Computed values

## monoclinic Ge₅S₃Sn₃Te₅ (Pm, No. 6)
N12 results
remark: doubtful: it includes the strain energy of another functional's geometry
formation energy: -0.16 eV/atom

## tetragonal FeNbRu₂ (P4/mmm, No. 123), (110) surface, 8.8 Å film
LDA results
remark: doubtful: it includes the strain energy of another functional's geometry
surface energy: 2.58 J/m2

## tetragonal CaHf₂Ir₂ (I4/mmm, No. 139), (100) surface, 4.4 Å film
HSE06 results
remark: doubtful
density of states within about 0.2 eV of the Fermi level: 0.702 states/eV per atom

## trigonal AlGa₃Se₄ (P3m1, No. 156), I replacing Se (site 5 of 8), 1 in 24
LDA results
remark: doubtful: it includes the strain energy of another functional's geometry
substitution energy: 1.18 eV

## Ti10B3C3Si4 (P2/m)
r²SCAN results
density of states within about 0.4 eV of the Fermi level: 0.306 states/eV per atom
energy of mixing from Ti5C3Si2 and Ti5B3Si2 in the R-3m structure: -11.55 meV/atom

## monoclinic Ge₃Pd₂Sc₂ (P2₁/m, No. 11), neutral Ge antisite on the Pd site, 28-atom cell, from the pure elements
PET-MAD-S 1.6 (machine-learned potential) results
formation energy: 2.14 eV

## trigonal Bi₂Pd₄Sb₂Sr₃ (P3̄m1, No. 164), In replacing Bi, 1 in 8
AM05 results
remark: doubtful: it includes the strain energy of another functional's geometry
substitution energy: -0.23 eV

## hexagonal CaPt₂ (P6₃/mmc, No. 194), neutral B at an interstitial site, 36-atom cell
r²SCAN results
density of states within about 0.4 eV of the Fermi level: 0.484 states/eV per atom

## rhombohedral Co₃Fe₄ (R3̄m, No. 166), (0001) surface, 17.0 Å film
LDA results
work function: 4.27 eV

## rhombohedral DySe₂Tl (R3̄m, No. 166), (112̄0) surface, 4.1 Å film
PBEsol results
ionization potential: 5.04 eV

## rhombohedral Al₆NbPt₂W₃ (R3m, No. 160)
PBEsol results
theoretical band gap: 0.00 eV

## CsCl-type BeCu, (110) surface, 9.4 Å film
r²SCAN results
mean distance to the nearest neighbour: 2.292 Å
distance between the film's outermost nuclei: 7.517 Å
shortest distance between two atoms: 2.279 Å

## Pd6AuZn2 (Fmmm), (001) surface, 12.0 Å film
r2SCAN+SOC results
remark: doubtful: it includes the strain energy of another functional's geometry
surface energy: 1.66 J/m2

## hexagonal N₂NbZr (P6₃mc, No. 186)
PBEsol results
elastic constant C33: 523.1 GPa
elastic constant C44: 173.6 GPa
Poisson's ratio (Hill average): 0.269

## IrNi3Si2 (Pmc21), neutral Si vacancy (next to 4 Ir and 5 Ni), 24-atom cell
r²SCAN results
density of states within about 0.4 eV of the Fermi level: 0.606 states/eV per atom

## LaIrGe2, (001) film, about 9 Å thick, with Cu for the outermost Ir
BEEF-vdW results
work function: 4.00 eV

## MgSc2Zn (P4mm), neutral Mg vacancy, 32-atom cell, from the pure elements
mBEEF results
remark: doubtful: it includes the strain energy of another functional's geometry
formation energy: 1.79 eV

## Sr2Zn2P3 (P-1), Pb substituting for P (4-fold site), 1 in 12
PBEsol+D3 results
remark: doubtful
net spin moment of the cell: 0.201 μB
largest spin moment on one atom: 0.058 μB

## trigonal NbS₈TaW₂ (P3m1, No. 156), neutral vacant W site (site 1 of 2), 36-atom cell, from the pure elements
HSE06 results
remark: doubtful: it includes the strain energy of another functional's geometry
formation energy: 6.13 eV

## trigonal C₂Hf₃Sn₂Zr (P3m1, No. 156), neutral vacant C site (next to 6 Hf), 32-atom cell, from the pure elements
PBEsol results
formation energy: 3.32 eV

## tetragonal IrRh₂Ta₃ (P4/mmm, No. 123)
HSE06 results
density of states within about 0.4 eV of the Fermi level: 0.630 states/eV per atom

## trigonal Ca₅Ga₂SrZn₄ (P3m1, No. 156)
MACE-MPA-0 (machine-learned potential) results
formation energy: -0.31 eV/atom

## monoclinic AuCaGaIn (C2/m, No. 12), (110) surface, 8.2 Å film
PBEsol results
remark: doubtful
density of states within about 0.2 eV of the Fermi level: 0.458 states/eV per atom

## ZnBi2O4 (C2/m), Ge substituting for Bi, 1 in 8
TASK results
net spin moment of the cell: 1 μB
largest spin moment on one atom: 0.404 μB